Task: estimate the optB88-vdW result for BiLiCl₄ in C2/m, #12.
Answer: VRH shear modulus G 11.38 GPa, VRH-averaged elastic modulus E 29.41 GPa and Poisson's ratio (Voigt–Reuss–Hill average) 0.292

Task: estimate the MACE-MPA-0 (machine-learned potential) result for Pd₃CoHf₂Si₄ in C222, #21.
Answer: VRH shear modulus G 63.71 GPa, VRH-averaged elastic modulus E 171.1 GPa, Poisson's ratio (Voigt–Reuss–Hill average) 0.343, polycrystalline longitudinal sound velocity 5.338 km s⁻¹, shear sound speed (polycrystalline) 2.610 km s⁻¹ and elastic Debye temperature θD 353.5 K